cubic intermetallic Nb6AlSn (space group Pm-3) | r2SCAN | E_form: -0.22 eV atom⁻¹